Within TPSS, the potassium thallium gallium selenide K2TlGaSe6 (Cm) (remark: doubtful) is found to have a conduction-band effective mass of 0.42 mₑ.

the potassium cesium magnesium arsenide KCsMg2As2 (P4mm) was studied in DFT-r2SCAN, where its conduction-band effective mass equals 0.18 mₑ.

Within DFT-r2SCAN, the barium strontium lead telluride BaSrPb4Te6 (C2/m) (remark: doubtful) is found to have a conduction-band effective mass of 0.18 mₑ.

Within mBJ, the yttrium gold selenide YAuSe2 (R-3m) is found to have a conduction-band effective mass of 0.38 mₑ.

Within DFT-PBEsol, NaGaSiO4 (I-4) is found to have a conduction-band effective mass of 0.45 mₑ.

the silver zinc aluminum telluride AgZnAlTe3 (Cm) was studied in PBEsol+SOC, where its conduction-band effective mass equals 0.08 mₑ.

KRbCdSnCl6 (R3) was studied in DFT-PBEsol, where its conduction-band effective mass equals 0.41 mₑ.

SrInO6I (P312) was studied in DFT (LDA), where its conduction-band effective mass equals 0.45 mₑ.